Computed values

Formula  Space group  System  Method  Remark  Result
wurtzite ZnO  P63mc  +0.5% uniaxial strain along [1-100]  HISS  -  lowest optical phonon at the zone centre (negative if imaginary) 103.7 cm⁻¹
BaCd2AuZn  I4mm  -  vdW-DF-cx  doubtful: it includes the strain energy of another functional's geometry  energy of formation -0.38 eV/atom
Y2Pt2Te  P-6m2  -  r2SCAN+rVV10  -  density of states within about 0.2 eV of the Fermi level 1.130 states/eV per atom
Cu2ZnSnSe4  I-42m  ε = -2.4% along [110], all other strain components zero  DFT (PBEsol)  -  energy relative to the unstrained cell 4.380 meV/atom; uniaxial stress, positive in tension -2.629 GPa
Sc4PAsBiSb  P2/m  -  DFT (PBEsol)  -  energy of formation -1.16 eV/atom
Na2In3Br4Cl  C2/m  -  DFT (r2SCAN)  -  density 3.962 g/cm³; mean distance to the nearest neighbour 3.007 Å; lattice constant a 14.45 Å; lattice constant b 4.394 Å; lattice constant c 11.47 Å; β of the conventional cell 120.9 °
Co4CuAgAl2  Cmmm  +4.5% biaxial strain in the (001) plane  DFT (r2SCAN)  -  density of states within about 0.2 eV of the Fermi level 0.438 states/eV per atom; spin polarisation near the Fermi level -21.19 %; largest spin moment on one atom 1.697 μB; energy relative to the unstrained cell 40.94 meV/atom; mean in-plane stress, positive in tension 11.00 GPa
Hg2ZnSeTe2  I-4m2  -  HISS  -  mean electron mass 0.06 m_e
MgCN2  R-3m  ε_[11-20] = -2%, uniaxial  PET-MAD-S 1.6 (machine-learned potential)  -  mean lattice thermal conductivity at 300 K 25.22 W/(m K); lattice thermal conductivity across the c axis at 300 K 24.18 W/(m K); lattice thermal conductivity along the c axis at 300 K 27.30 W/(m K); mean lattice thermal conductivity at 300 K with a single isotope of each element 26.13 W/(m K)
MoN2  P63/mmc  ε_[11-20] = +1.2%, uniaxial  DFT (r2SCAN)  -  energy relative to the unstrained cell 1.812 meV/atom; uniaxial stress, positive in tension 5.296 GPa
MgCd3S2Se2  R3m  at 1.5 GPa  DFT (r2SCAN)  -  volume 25.7 Å³/atom
Ba2Te2SeS3  Fmm2  -  DFT (PBEsol)  -  energy of formation -1.10 eV/atom